Computed values

an As dangling bond (backed by two Ga and one In) near the interface of Al2O3 on In0.5Ga0.5As(110), 1.1 Å into the In0.5Ga0.5As from interface 2, the lower (110) face of In0.5Ga0.5As against Al2O3, total charge -1, reaction: As-H + H in a bond of the channel → bare As + H2 by HSE06 (remark: one path at one site in one model; the bonds that change differ from those named; not checked against measurements) => energy of the transition state relative to the neutral dangling bond alone, H2 in the gas and an electron at the conduction edge of In0.5Ga0.5As 2.03 eV